Formula, Symmetry, Theory, Bulk modulus [GPa]
In₃PAs₂, P3m1, DFT (PBEsol), 59